Simulation summary

Cu2ZnSnS4 (space group Ama2), +0.8% uniaxial strain along [100] | r²SCAN | a-axis length 7.729 angstrom | lattice constant b 7.718 angstrom | c 10.74 angstrom | calculated density 4.554 g/cm3 | average distance from each atom to its closest neighbor 2.304 angstrom | minimum first-shell coordination distance d_min of S 2.237 angstrom; vs experimental value: unstrained Cu2ZnSnS4 (tetragonal): density 4.55 g/cm³ (calculated from X-ray cell)
BaPbRhGe₂ (space group I4mm, no. 107) | SevenNet-l3i5 (machine-learned potential) | bulk modulus B 65 GPa
Ti₃NiPd₂Ge₂Si (space group Amm2, no. 38) | GGA-PBEsol | formation enthalpy -0.79 eV atom⁻¹
YI3O9 (space group P21/c) | revPBE0 | calculated energy gap 5.28 eV
CoPtBr₆ (space group C2/m, no. 12), spins alternating (110) planes | TASK | magnetization M 0.00 μB/atom
GaSiGe₂C₃N (space group Pm, no. 6) | HSE | a-axis length 5.205 angstrom | lattice constant b 3.173 angstrom | c 5.488 angstrom | calculated density 5.369 g/cm3 | average distance from each atom to its closest neighbor 1.910 angstrom | β (conventional cell) 90.18 °
UCoSb₂ (space group P4/nmm, no. 129) | PET-OMat-S (machine-learned potential) (remark: not the ground state) | formation enthalpy -0.28 eV atom⁻¹
Ni3Cu3Sn2 (space group Pmmm) | r²SCAN | Debye temperature derived from elastic moduli 314.7 K
Lu2MnIr4As3 (space group P-4m2) | vdW-DF (remark: not the ground state) | density of states N(E) averaged over approximately E_F ± 0.2 eV 0.503 states/eV per atom | spin polarisation in the vicinity of the Fermi level -0.99 % | largest local magnetic moment (spin contribution) 2.167 Bohr magnetons
carbon diselenide (space group Pnma, no. 62) | SevenNet-0+D3(BJ) (machine-learned potential) (remark: doubtful: it relaxed to a cell whose proportions differ from the given one's by over 8%) | formation enthalpy 0.71 eV atom⁻¹
Y₂Al₃Si₂ (space group C2/m, no. 12), -2.4% biaxial strain in the (100) plane | r²SCAN | density of states N(E) averaged over approximately E_F ± 0.2 eV 0.279 states/eV per atom | elastic strain energy 15.67 meV/atom | direction-averaged in-plane stress σ_ip (positive for tension) -5.604 GPa
Y₂PdAu₃Ga₄ (space group P4̄m2, no. 115) | optB88-vdW+SOC | density of states N(E) averaged over approximately E_F ± 0.2 eV 0.485 states/eV per atom
ZrSnSi₂O₈ (space group I4̄, no. 82), +3% biaxial strain in the (001) plane | MS-B86bl | elastic strain energy 22.06 meV/atom | direction-averaged in-plane stress σ_ip (positive for tension) 11.77 GPa
NdNbO4 (space group I41/a) | HSE | magnetization M 0.50 μB/atom
Ti₆Al₂O (space group P3̄m1, no. 164), at 6 GPa | LAK | spectral reflectance at 589 nm 53.36 % | refractive index at 589 nm 3.164 | imaginary part of the refractive index at 589 nm 3.130 | refractive index at 193 nm 1.418 | imaginary part of the refractive index at 193 nm 1.782
CoAu2SnIn (space group P3m1) | GGA-PBEsol | calculated energy gap 0.00 eV
stannic sulfide (space group R3̄m, no. 166) | rVV10 | mean atomic volume 26.3 Å^3/atom
La₂Cu₃ZnSn₄ (space group P4̄m2, no. 115), +1.5% biaxial strain in the (001) plane, other dimensions held | mBEEF | calculated energy gap 0.00 eV
TiV₂CrN₄ (space group Imma, no. 74), Imma order with 46% unlike pairs | GGA-PBEsol | calculated density 6.169 g/cm3 | average distance from each atom to its closest neighbor 2.048 angstrom | a-axis length 5.795 angstrom | lattice constant b 5.823 angstrom | c 8.225 angstrom
antiperovskite Y₃TlC (space group Pm3̄m, no. 221) | PET-OMat-S (machine-learned potential) | mean atomic volume 23.8 Å^3/atom
NiAs-type TiSe (space group P63/mmc) | r²SCAN | density of states N(E) averaged over approximately E_F ± 0.2 eV 0.624 states/eV per atom | mean carrier speed at the Fermi energy 2.374 10⁵ m/s
GdPdBi (space group P4/nmm, no. 129) | GGA-PBEsol | magnetization M 2.43 μB/atom
YSb₂ (space group P4/nmm, no. 129) | HSEsol | density of states N(E) averaged over approximately E_F ± 0.4 eV 0.443 states/eV per atom
Ti₂CoPd (space group P4/mmm, no. 123) | MACE-MPA-0 (machine-learned potential) | mean atomic volume 14.4 Å^3/atom
perovskite Ti₃AlC | HSE (remark: doubtful: it includes the strain energy of another functional's geometry) | formation enthalpy -0.69 eV atom⁻¹
NbVBr6 (space group Fm-3m), at 3 GPa | r²SCAN | magnetization M 0.25 μB/atom
NbMo₂Pt₂Si₆ (space group Cm, no. 8) | r2SCAN+SOC (remark: doubtful: it includes the strain energy of another functional's geometry) | formation enthalpy -0.32 eV atom⁻¹
MgSc₂HfO₆ (space group R3, no. 146) | GGA-PBEsol | bulk modulus B 173 GPa
Sr₂MgH₆ (space group P3̄m1, no. 164) | M06-SX | calculated energy gap 4.24 eV
ordered Sn₂CdS₁.₅Te₁.₅ (space group P2/m, no. 10), on the lattice of Sn4Ge2S3Te3 | r²SCAN | average distance from each atom to its closest neighbor 2.808 angstrom | average distance from the Cd site to its 6 nearest neighbors 2.975 angstrom
CdRh2Se4 (space group C2/m) | GGA-PBEsol | density of states N(E) averaged over approximately E_F ± 0.2 eV 0.211 states/eV per atom
CaCoNiGe₂ (space group P4₂/mmc, no. 131) | r²SCAN | density of states N(E) averaged over approximately E_F ± 0.2 eV 0.426 states/eV per atom | spin polarisation in the vicinity of the Fermi level 24.64 % | largest local magnetic moment (spin contribution) 1.079 Bohr magnetons